ωB97X-D3(BJ) gives the transition state of the gas-phase protolysis Rh(EtCp)(chd) + HBr → Rh(chd)Br + EtCpH (singlet path; EtCpH: 1-ethylcyclopentadiene, chd: 1,3-cyclohexadiene) a breaking Rh–C bond length of 2.21 Å, a breaking-bond Rh-C MBO of 1.63, a breaking H–Br bond length of 1.99 Å, a breaking-bond H-Br MBO of 0.37, a bond-forming Rh···Br distance of 3.69 Å and a Mayer's bond order for the nascent rhodium-bromine bond of 0.08.